Q: What does ωB97M-V/SMD//B3LYP-D4 give for the aqueous cleavage of the Si-Si bond of SiF2-Si on an edge of a ten-atom cage cut from silicon and capped with H, as on a (100) face (a cluster model of silicon) by F⁻ with NH4⁺ (3 further explicit waters, etchant at 1 mol/L, its parts already together, associative path) (remark: this method missed its lab check; in ωB97M-V/SMD it lies below a neighboring minimum, so is no barrier from that side)?
A: The ΔG(isolated reactants → TS3) at 25 °C with the Si-O bond forming in TS3 is 33.2 kJ/mol.

Task: estimate the LC-ωPBE-D3(BJ)/SMD//B3LYP-D4 result for the aqueous cleavage of the Ga-P bond of Ga(OH)2(H2O)-PH2 (a cluster model of GaP) by H3PO4 (2 further explicit waters, etchant at 1 mol/L, a path on which the metal first binds the new group) (remark: this method missed its lab check; in ωB97M-V/SMD it lies below a neighboring minimum, so is no barrier from that side; includes the metal's uptake of water; the metal may hold too few waters).
Answer: relative Gibbs energy of TS3 (Ga-P scission, 25 °C, separated reactants = 0) -27.6 kJ/mol

Q: What does PBE0-D3(BJ)/SMD//B3LYP-D4 give for the aqueous cleavage of the Si-O bond of SiF3-OSiH3 (a cluster model of SiO2) by HF2⁻ (6 further explicit waters, etchant at 1 mol/L, associative path) (remark: this method missed its lab check; in ωB97M-V/SMD it lies below a neighboring minimum, so is no barrier from that side)?
A: The Gibbs energy ΔG of transition state 3 (hydrogen transfer step) with respect to infinitely separated reactants at 25 °C is -29.4 kJ/mol.

Task: estimate the r2SCAN-D4/SMD//B3LYP-D4 result for the aqueous cleavage of the Si-O bond of Si(OH)3-OAs(OH)2 (a cluster model of arsenic-doped oxide) by HF2⁻ with NH4⁺ (3 further explicit waters, etchant at 1 mol/L, its parts already together, associative path) (remark: this method missed its lab check; in ωB97M-V/SMD it lies below a neighboring minimum, so is no barrier from that side).
Answer: relative Gibbs energy of TS3 (Si-O scission, 25 °C, separated reactants = 0) 23.3 kJ/mol

Task: estimate the ωB97M-V/SMD//B3LYP-D4 result for the aqueous cleavage of the Si-Si bond of SiH(OSiH3)(SiH3)-SiH3 (a cluster model of silicon's native oxide) by water (helped by H3PO4) (3 further explicit waters, etchant at 1 mol/L, associative path) (remark: this method missed its lab check; in ωB97M-V/SMD it lies below a neighboring minimum, so is no barrier from that side).
Answer: TS3 Gibbs energy vs. free reactants (2 H transfers, 25 °C) 89.2 kJ/mol

Q: What does PBE0-D3(BJ)/SMD//B3LYP-D4 give for the reaction Si(CH3)(NH2)2-NHSiH3 + HO2⁻ (aq, Si-N cleavage, anion O-O bond kept, SiCN cluster model) (3 further explicit waters, etchant at 1 mol/L, associative path) (remark: this method missed its lab check; in ωB97M-V/SMD it lies below a neighboring minimum, so is no barrier from that side)?
A: The relative Gibbs energy of TS3 (Si-N scission, 25 °C, separated reactants = 0) is 66.2 kJ/mol.

Q: What does LC-ωPBE-D3(BJ)/SMD//B3LYP-D4 give for aqueous Si-Ge scission with HF as the etching species (Si(GeH3)(OH)F-GeH3 cluster for SiGe) (3 further explicit waters, etchant at 1 mol/L, associative path) (remark: this method missed its lab check; in ωB97M-V/SMD it lies below a neighboring minimum, so is no barrier from that side)?
A: The TS3 Gibbs energy vs. free reactants (2 H transfers, 25 °C) is 54.3 kJ/mol.

Task: estimate the r2SCAN-D4/SMD//B3LYP-D4 result for water attack on cluster-modeled SiBN (SiF3-NHBH2) with Si-N bond rupture in aqueous solution (3 further explicit waters, in pure water, associative path) (remark: this method missed its lab check; in ωB97M-V/SMD it lies below a neighboring minimum, so is no barrier from that side).
Answer: relative Gibbs energy of TS3 (Si-N scission, 25 °C, separated reactants = 0) 9.6 kJ/mol

Q: What does PBE0-D3(BJ)/SMD//B3LYP-D4 give for aqueous Si-O scission with H3PO4 as the etching species (SiF3-OSi(OH)3 cluster for SiO2) (1 further explicit water, etchant at 1 mol/L, associative path) (remark: this method missed its lab check; in ωB97M-V/SMD it lies below a neighboring minimum, so is no barrier from that side)?
A: The Gibbs energy ΔG of transition state 3 (hydrogen transfer step) with respect to infinitely separated reactants at 25 °C is 31.2 kJ/mol.